- CoCp(CO)2 adsorbed on a free monolayer of h-BN, coverage 0.74 per nm², intact: r2SCAN+rVV10 nearest nonbonded approach of adsorbate O to surface B 3.08 Å, maximum change in Co–C bond length upon adsorption -0.030 Å, largest Δd(C-C) on adsorption -0.017 Å